Simulation summary

Co substituting for Si at the (112)[1-10] symmetric tilt grain boundary in C11b WSi2 (one solute atom per 0.82 nm²) was studied in DFT-PBEsol (remark: not checked against measurements; the solute relaxes over 1 Å off that site), where its E_seg at the most stable segregation site, relative to a substitutional site in bulk WSi2 (negative if bound) equals -1.31 eV.